Relaxed structures from a DFT study of the reaction O-H* + La(iPrCp)3 → O-La(iPrCp)2* + iPrCpH (first ligand exchange) on α-cristobalite SiO2(101) with 4.9 single silanols per nm²

They can include metastable forms, forms that only their symmetry keeps from distorting, and reference structures, such as a clean host or a free molecule. Many lattices were held, and may come from another functional. Learned potentials proposed many of the starting structures, and made any amorphous part.

A slab (24 C, 49 H, 1 La, 64 O and 32 Si atoms), relaxed in r2SCAN+rVV10 with the first 40 atoms held:
170
Lattice="12.8567 0 0 -2.0524 12.6918 0 0 0 27.5" pbc="T T F"
H 7.08 2.814 6
H 3.353 5.987 6
H -0.375 9.16 6
H 8.755 12.333 6
H 1.73 0.184 6.474
H 10.859 3.357 6.474
H 7.132 6.53 6.474
H 3.405 9.703 6.474
O 5.86 1.102 7.332
O 2.133 4.275 7.332
O 11.262 7.448 7.332
O 7.535 10.621 7.332
Si 6.589 2.542 7.355
Si 2.862 5.715 7.355
Si -0.866 8.888 7.355
Si 8.264 12.061 7.355
Si 2.254 0.295 7.843
O 9.267 0.518 7.773
Si 11.383 3.467 7.843
O 5.539 3.691 7.773
Si 7.656 6.64 7.843
O 1.812 6.864 7.773
Si 3.929 9.813 7.843
O 10.941 10.037 7.773
O 0 2.816 7.898
O 9.129 5.989 7.898
O 5.402 9.162 7.898
O 1.675 12.335 7.898
Si 5.232 0.017 8.345
O 2.383 1.84 8.29
Si 1.505 3.19 8.345
O 11.512 5.013 8.29
Si 10.634 6.363 8.345
O 7.785 8.186 8.29
Si 6.907 9.536 8.345
O 4.058 11.358 8.29
O 7.806 2.577 8.414
O 4.078 5.75 8.414
O 0.351 8.923 8.414
O 9.481 12.096 8.414
Si 9.104 1.723 8.835
O 10.411 2.672 8.87
Si 5.382 4.893 8.852
O 6.682 5.851 8.866
Si 1.65 8.066 8.861
O 2.956 9.02 8.867
Si 10.774 11.239 8.854
O -0.772 12.186 8.869
O 1.536 3.793 9.841
O 10.679 7.01 9.821
O 6.945 10.182 9.822
O 5.252 0.605 9.856
O 8.861 1.132 10.313
O 5.223 4.305 10.349
O 1.46 7.517 10.372
O 10.512 10.69 10.351
O 9.273 5.277 11.193
O 5.495 8.464 11.171
Si 4.605 0.357 11.317
O 0.168 2.085 11.309
Si 0.92 3.521 11.306
Si 10.028 6.709 11.259
Si 6.279 9.877 11.252
O 1.72 11.658 11.297
O -0.123 4.713 11.637
O 8.971 7.875 11.618
O 5.244 11.06 11.626
O 3.636 1.591 11.686
Si 9.417 1.314 11.813
O 10.871 0.636 11.947
Si 5.72 4.516 11.877
Si 1.933 7.691 11.917
Si 11.023 10.822 11.88
O -0.366 10.169 11.991
O 7.198 3.91 12.132
O 3.42 7.098 12.124
O 9.573 2.865 12.229
O 5.82 6.085 12.245
Si 8.757 4.255 12.346
Si 4.973 7.453 12.336
Si 12.375 1.063 12.385
O 2.088 3.564 12.417
O 11.185 6.724 12.388
O 2.012 9.245 12.364
O 7.43 9.877 12.386
Si 1.138 10.604 12.391
O -1.702 12.36 12.376
O 5.769 0.298 12.453
O 8.367 0.564 12.785
Si 3.42 2.736 12.824
O 4.692 3.74 12.842
Si -0.358 5.852 12.765
Si 8.739 9.003 12.756
O 10.005 10.002 12.839
Si 5.095 12.207 12.751
O 0.911 6.85 12.85
O 12.424 1.826 13.814
O 9.023 4.936 13.804
O 5.217 8.179 13.777
O 1.246 11.233 13.884
H 9.946 4.915 14.109
H 6.126 8.137 14.115
H 0.807 12.075 14.057
O -0.735 5.143 14.184
O 8.379 8.285 14.175
O 5.112 11.509 14.24
O 3.16 2.079 14.27
H 8.711 7.388 14.309
H 4.876 10.571 14.293
H 8.271 12.209 14.345
H 6.489 2.114 14.433
H -0.346 4.275 14.355
H 11.858 1.469 14.522
H 9.335 1.998 14.821
H 3.914 1.932 14.87
H 6.335 4.637 14.903
H 10.798 11.48 14.926
H 4.909 0.038 15.143
H 2.974 9.015 15.169
C 10.298 0.028 15.303
C 6.213 1.836 15.446
C 9.79 1.336 15.548
C 5.339 0.772 15.815
H 1.333 8.868 15.788
C 6.522 4.913 15.942
H 5.106 9.024 15.914
H 7.054 5.871 15.953
H -1.329 10.256 15.975
C 10.925 11.17 15.965
H 8.288 3.734 16.119
C 2.385 8.92 16.085
H 9.068 10.121 16.113
H 5.555 5.052 16.435
H 2.315 11 16.484
H -1.374 11.956 16.487
C 8.727 12.185 16.524
C 6.604 2.52 16.62
H 2.659 7.974 16.563
C 9.567 10.941 16.649
C 7.341 3.834 16.665
La 5.728 12.459 16.667
C 5.163 9.63 16.808
C 9.923 1.589 16.929
C 2.605 10.096 17.037
C 5.211 0.789 17.217
H 7.32 9.502 17.326
H 9.642 2.5 17.44
C 10.514 0.451 17.529
C 4.051 10.206 17.471
C 6.33 9.863 17.568
C 6.012 1.842 17.714
H 4.612 0.113 17.811
H 0.627 9.921 17.905
C 7.644 4.289 18.09
H 8.243 5.203 18.08
H 10.373 9.588 18.135
C 9.799 10.517 18.096
C 1.667 9.984 18.239
H 10.776 0.359 18.575
H 6.717 4.506 18.629
H 8.865 10.363 18.641
C 4.556 10.816 18.648
H 10.376 11.28 18.629
H 8.189 3.532 18.661
C 5.955 10.6 18.711
H 6.091 2.132 18.754
H 1.896 9.087 18.823
H 1.748 10.845 18.908
H 3.97 11.329 19.4
H 6.61 10.921 19.513

A slab (24 C, 49 H, 1 La, 64 O and 32 Si atoms), relaxed in r2SCAN+rVV10 with the first 40 atoms held:
170
Lattice="12.8567 0 0 -2.0524 12.6918 0 0 0 27.5" pbc="T T F"
H 7.08 2.814 6
H 3.353 5.987 6
H -0.375 9.16 6
H 8.755 12.333 6
H 1.73 0.184 6.474
H 10.859 3.357 6.474
H 7.132 6.53 6.474
H 3.405 9.703 6.474
O 5.86 1.102 7.332
O 2.133 4.275 7.332
O 11.262 7.448 7.332
O 7.535 10.621 7.332
Si 6.589 2.542 7.355
Si 2.862 5.715 7.355
Si -0.866 8.888 7.355
Si 8.264 12.061 7.355
Si 2.254 0.295 7.843
O 9.267 0.518 7.773
Si 11.383 3.467 7.843
O 5.539 3.691 7.773
Si 7.656 6.64 7.843
O 1.812 6.864 7.773
Si 3.929 9.813 7.843
O 10.941 10.037 7.773
O 0 2.816 7.898
O 9.129 5.989 7.898
O 5.402 9.162 7.898
O 1.675 12.335 7.898
Si 5.232 0.017 8.345
O 2.383 1.84 8.29
Si 1.505 3.19 8.345
O 11.512 5.013 8.29
Si 10.634 6.363 8.345
O 7.785 8.186 8.29
Si 6.907 9.536 8.345
O 4.058 11.358 8.29
O 7.806 2.577 8.414
O 4.078 5.75 8.414
O 0.351 8.923 8.414
O 9.481 12.096 8.414
Si 9.105 1.723 8.834
Si 5.381 4.889 8.847
O 10.41 2.674 8.866
O 6.679 5.851 8.865
Si 1.651 8.066 8.861
O 2.955 9.02 8.865
Si 10.774 11.239 8.852
O -0.772 12.186 8.868
O 1.537 3.809 9.831
O 10.696 7.018 9.815
O 6.917 10.173 9.831
O 5.255 0.602 9.857
O 8.874 1.133 10.308
O 5.224 4.255 10.325
O 10.509 10.691 10.349
O 1.469 7.518 10.375
O 9.263 5.297 11.168
Si 10.033 6.719 11.246
Si 4.648 0.365 11.339
O 0.196 2.081 11.297
Si 0.928 3.527 11.294
O 5.475 8.525 11.258
Si 6.275 9.935 11.292
O 1.771 11.656 11.335
O -0.131 4.703 11.631
O 8.984 7.891 11.597
O 3.644 1.587 11.689
O 5.299 11.144 11.691
Si 9.433 1.336 11.803
Si 5.738 4.496 11.84
O 10.889 0.646 11.933
Si 1.947 7.678 11.919
O -0.34 10.172 11.947
Si 11.044 10.817 11.869
O 7.215 3.889 12.107
O 5.844 6.074 12.134
O 3.429 7.073 12.132
O 9.629 2.899 12.183
Si 8.77 4.258 12.314
Si 4.987 7.426 12.346
Si 12.393 1.06 12.366
O 2.107 3.589 12.391
O 11.184 6.718 12.383
O 2.016 9.226 12.39
O 7.465 9.899 12.394
Si 1.157 10.594 12.394
O -1.688 12.354 12.375
O 5.797 0.352 12.475
Si 8.76 9.011 12.741
O 8.387 0.654 12.802
Si 3.43 2.75 12.804
O 4.713 3.744 12.833
Si -0.358 5.845 12.755
O 0.915 6.837 12.846
O 10.043 9.99 12.843
Si 5.12 12.255 12.875
O 12.449 1.826 13.799
O 9.024 4.94 13.78
O 5.238 7.971 13.856
O 1.191 11.208 13.904
H 0.757 12.061 14.029
H 9.95 4.931 14.076
H 6.167 8.107 14.096
O -0.73 5.134 14.178
H 8.713 7.347 14.239
O 8.415 8.264 14.158
O 3.136 2.128 14.263
H -0.356 4.255 14.325
O 5.125 11.658 14.344
H 8.322 12.294 14.299
H 11.915 1.446 14.517
H 6.269 2.125 14.479
H 3.875 1.994 14.88
H 9.427 2.048 14.946
H 6.367 4.542 14.899
H 10.773 11.432 14.963
H 4.733 0.044 15.217
C 10.309 0.02 15.298
H 2.373 8.676 15.259
C 6.059 1.82 15.499
H 4.677 9.678 15.469
C 9.805 1.304 15.639
C 5.207 0.749 15.889
C 6.536 4.829 15.938
H 7.086 5.776 15.94
H 0.746 8.811 15.914
H 8.928 10.019 15.869
H -1.467 10.077 15.914
C 10.817 11.008 15.968
H 8.278 3.628 16.179
C 1.799 8.724 16.188
H 4.514 8.206 16.334
H 5.559 4.993 16.405
H 2.059 10.814 16.42
La 5.64 12.421 16.395
C 4.704 9.278 16.495
C 9.409 10.754 16.529
C 8.621 12.037 16.488
H -1.499 11.713 16.61
C 6.558 2.448 16.667
C 7.318 3.751 16.7
H 1.935 7.783 16.731
H 6.959 9.141 16.84
C 9.84 1.414 17.048
C 2.215 9.921 17.047
C 5.998 9.482 17.206
C 5.207 0.695 17.296
C 3.672 9.881 17.393
C 10.357 0.206 17.568
H 9.534 2.274 17.628
C 6.055 1.723 17.774
H 10.075 9.21 17.891
C 9.522 10.153 17.926
H 2.599 12.688 17.906
H 0.277 10.103 17.988
C 7.6 4.229 18.121
H 8.194 5.146 18.105
C 1.328 10.045 18.284
H 8.546 9.952 18.374
C 5.739 10.091 18.393
C 4.309 10.35 18.504
H 10.538 -0.001 18.616
H 6.662 4.447 18.644
H 10.065 10.829 18.595
H 8.142 3.487 18.713
H 6.227 1.961 18.816
H 1.452 9.173 18.934
H 1.555 10.937 18.872
H 6.467 10.343 19.157
H 3.841 10.818 19.362

A slab (24 C, 49 H, 1 La, 64 O and 32 Si atoms), relaxed in r2SCAN+rVV10 with the first 40 atoms held:
170
Lattice="12.8567 0 0 -2.0524 12.6918 0 0 0 27.5" pbc="T T F"
H 7.08 2.814 6
H 3.353 5.987 6
H -0.375 9.16 6
H 8.755 12.333 6
H 1.73 0.184 6.474
H 10.859 3.357 6.474
H 7.132 6.53 6.474
H 3.405 9.703 6.474
O 5.86 1.102 7.332
O 2.133 4.275 7.332
O 11.262 7.448 7.332
O 7.535 10.621 7.332
Si 6.589 2.542 7.355
Si 2.862 5.715 7.355
Si -0.866 8.888 7.355
Si 8.264 12.061 7.355
Si 2.254 0.295 7.843
O 9.267 0.518 7.773
Si 11.383 3.467 7.843
O 5.539 3.691 7.773
Si 7.656 6.64 7.843
O 1.812 6.864 7.773
Si 3.929 9.813 7.843
O 10.941 10.037 7.773
O 0 2.816 7.898
O 9.129 5.989 7.898
O 5.402 9.162 7.898
O 1.675 12.335 7.898
Si 5.232 0.017 8.345
O 2.383 1.84 8.29
Si 1.505 3.19 8.345
O 11.512 5.013 8.29
Si 10.634 6.363 8.345
O 7.785 8.186 8.29
Si 6.907 9.536 8.345
O 4.058 11.358 8.29
O 7.806 2.577 8.414
O 4.078 5.75 8.414
O 0.351 8.923 8.414
O 9.481 12.096 8.414
Si 9.104 1.722 8.836
O 10.41 2.672 8.868
Si 5.381 4.892 8.852
O 6.681 5.851 8.864
Si 1.65 8.066 8.861
O 2.955 9.02 8.865
Si 10.774 11.238 8.853
O -0.772 12.186 8.867
O 1.537 3.798 9.838
O 10.678 7.012 9.82
O 6.944 10.183 9.821
O 5.253 0.605 9.856
O 8.86 1.13 10.313
O 5.222 4.307 10.35
O 10.512 10.686 10.348
O 1.463 7.517 10.372
O 9.276 5.277 11.19
O 5.5 8.461 11.169
Si 4.608 0.357 11.318
O 0.172 2.085 11.3
Si 0.921 3.522 11.302
Si 10.029 6.71 11.259
Si 6.28 9.876 11.251
O 1.725 11.657 11.295
O -0.122 4.713 11.635
O 8.972 7.875 11.62
O 5.242 11.056 11.626
O 3.638 1.59 11.684
Si 9.42 1.313 11.812
O 10.876 0.638 11.939
Si 5.721 4.516 11.878
Si 1.936 7.692 11.916
Si 11.027 10.82 11.876
O -0.362 10.168 11.981
O 7.2 3.91 12.125
O 3.425 7.1 12.124
O 9.573 2.865 12.225
Si 8.759 4.255 12.343
O 5.821 6.084 12.251
Si 4.978 7.454 12.337
Si 12.38 1.063 12.377
O 2.091 3.564 12.411
O 11.189 6.725 12.383
O 2.014 9.246 12.363
O 7.433 9.88 12.384
Si 1.14 10.604 12.388
O -1.697 12.36 12.364
O 5.773 0.298 12.453
O 8.373 0.558 12.784
Si 3.42 2.735 12.824
O 4.694 3.738 12.841
Si -0.356 5.852 12.763
O 0.915 6.849 12.847
Si 8.741 9.006 12.755
O 10.009 10.002 12.837
Si 5.097 12.204 12.751
O 12.433 1.825 13.806
O 9.023 4.936 13.801
O 5.224 8.187 13.775
O 1.243 11.232 13.882
H 9.944 4.91 14.112
H 6.134 8.144 14.11
H 0.798 12.071 14.057
O -0.737 5.148 14.182
O 8.375 8.295 14.177
O 5.115 11.504 14.24
O 3.154 2.081 14.269
H 8.721 7.405 14.328
H 4.895 10.56 14.286
H 8.276 12.221 14.333
H 6.49 2.121 14.419
H -0.335 4.29 14.372
H 11.861 1.472 14.513
H 9.335 2.011 14.8
H 3.907 1.922 14.868
H 6.309 4.651 14.898
H 10.785 11.464 14.9
H 4.919 0.037 15.129
H 3.033 9.032 15.15
C 10.302 0.044 15.288
C 6.213 1.842 15.431
C 9.792 1.352 15.527
C 5.343 0.774 15.8
H 1.388 8.86 15.751
C 6.503 4.925 15.937
H 7.031 5.885 15.947
C 10.921 11.174 15.944
H 5.156 9.026 15.952
H -1.333 10.259 15.967
H 8.274 3.753 16.1
C 2.435 8.925 16.059
H 9.061 10.136 16.124
H 5.538 5.061 16.436
H -1.373 11.969 16.446
H 2.718 7.981 16.535
H 2.337 11.003 16.465
C 8.734 12.207 16.512
C 6.598 2.53 16.605
C 9.569 10.96 16.643
C 7.329 3.847 16.652
La 5.735 12.473 16.663
C 5.193 9.644 16.839
C 9.927 1.611 16.907
C 2.629 10.099 17.018
C 5.211 0.793 17.202
H 9.645 2.524 17.414
H 7.341 9.537 17.395
C 10.521 0.478 17.511
C 4.066 10.223 17.475
C 6.345 9.893 17.616
C 6.006 1.85 17.698
H 4.616 0.113 17.794
H 0.641 9.901 17.862
C 7.636 4.299 18.077
H 8.231 5.216 18.069
H 10.361 9.614 18.145
C 9.811 10.558 18.095
C 1.676 9.973 18.207
H 10.785 0.391 18.558
H 8.186 3.542 18.643
H 6.71 4.511 18.62
H 10.414 11.316 18.605
H 6.082 2.14 18.739
H 8.88 10.44 18.655
C 5.947 10.645 18.742
C 4.547 10.85 18.652
H 1.909 9.076 18.791
H 1.743 10.832 18.88
H 3.947 11.37 19.388
H 6.587 10.98 19.55

A slab (24 C, 49 H, 1 La, 64 O and 32 Si atoms), relaxed in r2SCAN+rVV10 with the first 40 atoms held:
170
Lattice="12.8567 0 0 -2.0524 12.6918 0 0 0 27.5" pbc="T T F"
H 7.08 2.814 6
H 3.353 5.987 6
H -0.375 9.16 6
H 8.755 12.333 6
H 1.73 0.184 6.474
H 10.859 3.357 6.474
H 7.132 6.53 6.474
H 3.405 9.703 6.474
O 5.86 1.102 7.332
O 2.133 4.275 7.332
O 11.262 7.448 7.332
O 7.535 10.621 7.332
Si 6.589 2.542 7.355
Si 2.862 5.715 7.355
Si -0.866 8.888 7.355
Si 8.264 12.061 7.355
Si 2.254 0.295 7.843
O 9.267 0.518 7.773
Si 11.383 3.467 7.843
O 5.539 3.691 7.773
Si 7.656 6.64 7.843
O 1.812 6.864 7.773
Si 3.929 9.813 7.843
O 10.941 10.037 7.773
O 0 2.816 7.898
O 9.129 5.989 7.898
O 5.402 9.162 7.898
O 1.675 12.335 7.898
Si 5.232 0.017 8.345
O 2.383 1.84 8.29
Si 1.505 3.19 8.345
O 11.512 5.013 8.29
Si 10.634 6.363 8.345
O 7.785 8.186 8.29
Si 6.907 9.536 8.345
O 4.058 11.358 8.29
O 7.806 2.577 8.414
O 4.078 5.75 8.414
O 0.351 8.923 8.414
O 9.481 12.096 8.414
Si 9.104 1.722 8.836
O 10.41 2.672 8.868
Si 5.381 4.893 8.852
O 6.681 5.851 8.864
Si 1.65 8.066 8.861
O 2.955 9.02 8.865
Si 10.774 11.238 8.853
O -0.772 12.186 8.868
O 1.538 3.796 9.839
O 10.679 7.012 9.82
O 6.944 10.183 9.821
O 5.254 0.604 9.856
O 8.86 1.129 10.312
O 5.222 4.306 10.349
O 10.51 10.684 10.347
O 1.464 7.519 10.373
O 9.28 5.272 11.187
O 5.509 8.454 11.17
Si 4.609 0.349 11.317
O 0.174 2.079 11.298
Si 0.924 3.516 11.304
Si 10.032 6.706 11.259
Si 6.284 9.872 11.252
O 1.73 11.647 11.29
O -0.12 4.705 11.64
O 8.973 7.869 11.622
O 5.244 11.048 11.631
O 3.636 1.578 11.687
Si 9.422 1.309 11.811
O 10.877 0.632 11.938
Si 5.724 4.511 11.876
Si 1.939 7.69 11.917
Si 11.029 10.815 11.873
O -0.36 10.162 11.972
O 7.203 3.905 12.12
O 3.428 7.099 12.12
O 9.576 2.86 12.226
Si 8.761 4.25 12.34
O 5.822 6.077 12.255
Si 4.982 7.45 12.337
Si 12.382 1.057 12.376
O 2.094 3.555 12.413
O 11.193 6.721 12.382
O 2.015 9.242 12.371
O 7.438 9.878 12.384
Si 1.14 10.599 12.386
O -1.694 12.354 12.364
O 5.774 0.29 12.453
O 8.374 0.553 12.783
Si 3.424 2.726 12.824
O 4.698 3.727 12.838
Si -0.353 5.848 12.764
O 0.919 6.843 12.847
Si 8.744 9.001 12.756
O 10.015 9.995 12.838
Si 5.099 12.199 12.753
O 12.435 1.817 13.805
O 9.024 4.934 13.797
O 5.225 8.182 13.775
O 1.234 11.235 13.876
H 0.789 12.075 14.045
H 9.942 4.905 14.113
H 6.136 8.146 14.108
O -0.731 5.15 14.187
O 8.378 8.291 14.178
O 5.118 11.503 14.244
O 3.167 2.072 14.271
H 8.723 7.402 14.329
H 4.888 10.562 14.293
H 8.28 12.234 14.339
H 6.429 2.055 14.432
H -0.33 4.292 14.377
H 11.866 1.46 14.512
H 9.311 2.013 14.807
H 3.921 1.926 14.872
H 6.27 4.579 14.85
H 10.813 11.514 14.91
H 3.012 9.194 15.121
H 2.829 12.665 15.206
C 10.304 0.058 15.294
C 9.776 1.359 15.534
C 6.174 1.791 15.453
H 1.419 8.849 15.78
C 5.321 0.721 15.857
C 6.462 4.879 15.882
H 6.979 5.845 15.87
C 2.476 8.948 16.041
H 5.167 9.005 15.96
H -1.304 10.303 15.967
C 10.948 11.216 15.951
H 8.244 3.727 16.07
H 9.097 10.163 16.122
H 5.495 5.015 16.378
H 2.84 7.975 16.39
H -1.349 12.008 16.462
C 8.746 12.229 16.516
C 6.577 2.502 16.608
C 7.299 3.825 16.62
C 9.596 10.99 16.647
H 2.281 10.958 16.689
La 5.74 12.457 16.671
C 5.222 9.619 16.849
C 9.91 1.621 16.914
C 2.656 10.017 17.117
C 5.219 0.762 17.26
H 7.387 9.545 17.343
H 9.616 2.528 17.422
C 10.521 0.495 17.517
C 4.105 10.18 17.517
C 6.392 9.884 17.594
C 6.016 1.833 17.724
H 4.64 0.09 17.878
C 7.604 4.313 18.033
H 8.188 5.237 18.001
H 0.736 9.594 18.034
H 10.398 9.646 18.144
C 9.837 10.584 18.098
C 1.784 9.696 18.332
H 10.787 0.411 18.563
H 8.164 3.577 18.616
H 6.677 4.528 18.574
H 10.431 11.346 18.613
H 8.907 10.452 18.654
C 6.014 10.628 18.732
C 4.61 10.815 18.68
H 6.111 2.142 18.757
H 2.104 8.756 18.794
H 1.84 10.477 19.094
H 4.022 11.326 19.432
H 6.67 10.976 19.521

A slab (24 C, 49 H, 1 La, 64 O and 32 Si atoms), relaxed in r2SCAN+rVV10 with the first 40 atoms held:
170
Lattice="12.8567 0 0 -2.0524 12.6918 0 0 0 27.5" pbc="T T F"
H 7.08 2.814 6
H 3.353 5.987 6
H -0.375 9.16 6
H 8.755 12.333 6
H 1.73 0.184 6.474
H 10.859 3.357 6.474
H 7.132 6.53 6.474
H 3.405 9.703 6.474
O 5.86 1.102 7.332
O 2.133 4.275 7.332
O 11.262 7.448 7.332
O 7.535 10.621 7.332
Si 6.589 2.542 7.355
Si 2.862 5.715 7.355
Si -0.866 8.888 7.355
Si 8.264 12.061 7.355
Si 2.254 0.295 7.843
O 9.267 0.518 7.773
Si 11.383 3.467 7.843
O 5.539 3.691 7.773
Si 7.656 6.64 7.843
O 1.812 6.864 7.773
Si 3.929 9.813 7.843
O 10.941 10.037 7.773
O 0 2.816 7.898
O 9.129 5.989 7.898
O 5.402 9.162 7.898
O 1.675 12.335 7.898
Si 5.232 0.017 8.345
O 2.383 1.84 8.29
Si 1.505 3.19 8.345
O 11.512 5.013 8.29
Si 10.634 6.363 8.345
O 7.785 8.186 8.29
Si 6.907 9.536 8.345
O 4.058 11.358 8.29
O 7.806 2.577 8.414
O 4.078 5.75 8.414
O 0.351 8.923 8.414
O 9.481 12.096 8.414
Si 9.104 1.722 8.837
O 10.41 2.672 8.868
Si 5.381 4.892 8.85
O 6.681 5.85 8.864
Si 1.651 8.066 8.861
O 2.955 9.021 8.865
Si 10.774 11.239 8.854
O -0.772 12.185 8.867
O 1.528 3.8 9.836
O 10.695 7.01 9.817
O 6.93 10.186 9.821
O 5.256 0.607 9.855
O 8.869 1.13 10.316
O 5.215 4.3 10.343
O 1.469 7.516 10.373
O 10.509 10.695 10.352
O 9.263 5.285 11.177
Si 10.027 6.713 11.246
O 5.486 8.475 11.183
Si 4.611 0.361 11.318
O 0.177 2.078 11.303
Si 0.913 3.523 11.3
Si 6.276 9.886 11.258
O 1.733 11.659 11.297
O -0.137 4.708 11.633
O 8.971 7.888 11.574
O 3.634 1.591 11.681
O 5.25 11.071 11.651
Si 9.424 1.327 11.815
Si 5.714 4.516 11.869
Si 1.934 7.69 11.92
Si 11.023 10.817 11.882
O 10.875 0.648 11.965
O -0.361 10.174 11.975
O 7.193 3.908 12.114
O 3.421 7.102 12.141
O 9.577 2.882 12.217
O 5.818 6.085 12.232
Si 8.749 4.265 12.332
Si 4.976 7.456 12.347
Si 12.384 1.065 12.39
O 2.088 3.577 12.4
O 11.176 6.724 12.383
O 2.008 9.245 12.366
O 7.44 9.885 12.379
Si 1.141 10.606 12.386
O -1.709 12.352 12.391
O 5.775 0.31 12.456
Si 8.737 8.991 12.734
O 8.375 0.586 12.794
Si 3.41 2.74 12.816
O 4.687 3.74 12.835
Si -0.368 5.85 12.76
O 0.904 6.846 12.841
O 10.013 9.978 12.836
Si 5.103 12.227 12.766
O 12.452 1.844 13.809
O 8.999 4.956 13.79
O 5.243 8.166 13.79
O 1.239 11.236 13.881
H 0.835 12.098 14.038
H 9.913 4.919 14.117
H 6.161 8.121 14.103
O 8.348 8.225 14.121
O -0.747 5.148 14.18
H 8.684 7.327 14.243
O 3.127 2.086 14.258
O 5.134 11.565 14.272
H 6.409 2.181 14.404
H -0.35 4.286 14.367
H 4.889 10.632 14.356
H 11.896 1.508 14.536
H 8.457 12.313 14.643
H 9.348 2.072 14.719
H 3.876 1.929 14.864
H 6.029 4.731 14.862
H 4.923 0.035 15.116
H 3.226 9.044 15.167
H 10.323 10.839 15.349
C 6.119 1.909 15.413
C 10.375 0.24 15.526
C 9.762 1.53 15.559
H 1.579 8.795 15.737
C 5.296 0.803 15.783
H 8.844 10.007 15.832
C 6.207 5.024 15.897
H 6.685 6.01 15.902
H 5.346 9.16 16.025
H 8.033 3.952 16.064
C 2.615 8.919 16.065
C 9.79 10.407 16.202
H 5.235 5.116 16.392
H 2.394 10.99 16.453
C 6.434 2.639 16.582
C 7.088 3.997 16.62
H 2.937 7.994 16.555
H 10.389 9.569 16.571
La 5.709 12.64 16.696
C 8.703 12.586 16.847
C 9.748 1.959 16.9
C 5.32 9.79 16.906
H -1.406 12.498 16.88
C 2.727 10.108 17.017
C 5.128 0.84 17.18
H 9.37 2.902 17.264
C 9.591 11.453 17.288
H 7.453 9.803 17.534
C 4.145 10.315 17.502
C 10.328 0.944 17.69
C 5.854 1.947 17.674
C 6.434 10.112 17.713
C -1.905 12.011 17.726
H 4.555 0.14 17.771
H 0.744 9.773 17.819
C 7.368 4.478 18.041
H 7.91 5.427 18.025
H -1.255 11.208 18.087
C 1.76 9.934 18.19
H 9.138 10.974 18.167
H 0.041 0.06 18.521
H 7.956 3.757 18.617
H 6.43 4.644 18.58
H 5.89 2.259 18.71
C 4.558 10.985 18.682
H 10.497 0.995 18.76
H 2.047 9.071 18.799
H 1.741 10.811 18.842
C 5.964 10.858 18.814
H 3.909 11.482 19.392
H 6.563 11.237 19.634
